HfO₂(-111) (monoclinic, clean surface), Cl atom (bonded to 2 Hf of the surface) of the adsorbed product of the step MoO2Cl2 → MoO2Cl* + Cl*, coverage 0.76 per nm² | HSE06 ΔSCF on r²SCAN+rVV10 geometries (remark: its lab check passed, but had no case like this; the product may have lower forms) | binding energy Eb of the chlorine 2p3/2 level with respect to the vacuum level of the surface without adsorbates (calibrated to one measured line) 203.46 eV
dehydrated amorphous SiO₂ with strained, exposed Si sites and 1.4 free OH/nm², Cl atom (in BCl2; bonded to B; one of 2 alike) of reacted BCl3 (split into BCl2 (on O) and Cl (on Si)), coverage 0.69 per nm² | HSE06 ΔSCF on r²SCAN+rVV10 geometries (remark: its lab check passed, but had no case like this; one small patch, and a learned potential made the glass; the surface is metastable, as it has a lower form; other products may be lower) | binding energy Eb of the chlorine 2p3/2 level with respect to the vacuum level of the surface without adsorbates (calibrated to one measured line) 206.06 eV
Ru(0001), with a quarter layer of O in hcp hollows (2×2), Cl atom (bonded to Zr, and to 2 Ru of the surface) of intact adsorbed ZrCl4, coverage 0.99 per nm² | r²SCAN ΔSCF on r²SCAN+rVV10 geometries (remark: its lab check passed, but had no case like this) | Cl 2p3/2 core-level binding energy relative to EF (calibrated against one experimental peak) 198.83 eV
bare Mo(110), Cl atom (in Cl4Mo; bonded to Mo, and to 3 Mo of the surface; one of 2 alike) of the adsorbed product of the step MoCl5 → MoCl4* + Cl*, coverage 0.89 per nm² | PBEsol ΔSCF on r²SCAN+rVV10 geometries (remark: its lab check passed, but had no case like this; the product may have lower forms) | Cl 2p3/2 core-level binding energy relative to EF (calibrated against one experimental peak) 199.51 eV
amorphous Al₂O₃ with 7.2 OH groups/nm², Cl atom (no bond to the surface; accepting 3 H bonds from O) of reacted SiMeCl3 (split into CH3Cl2Si (on O) and Cl (with no bond to the surface)), coverage 0.90 per nm² | PBEsol ΔSCF on r²SCAN+rVV10 geometries (remark: its lab check passed, but had no case like this; one small patch, and a learned potential made the glass; the surface is metastable, as it has a lower form; other products may be lower) | binding energy Eb of the chlorine 2p3/2 level with respect to the vacuum level of the surface without adsorbates (calibrated to one measured line) 203.17 eV